First-principles data

Q: What does DD-PBE0 on HSE06 geometries give for Ir in an interstitial position in GaN (charge +2, spin 1/2, about Cs symmetry, nucleus: Ga with 3 N at 1.86 to 2.08 Å and 1 Ir at 2.33 Å, 2.33 Å from the atom with the most spin, mean of 2 alike) (remark: this charge is never the stable one; the isotropic part lacks core polarization)?
A: The isotropic ⁶⁹Ga hyperfine coupling a is -13.7 MHz and the axial ⁶⁹Ga hyperfine coupling b (A∥ = a + 2b) is 1.97 MHz.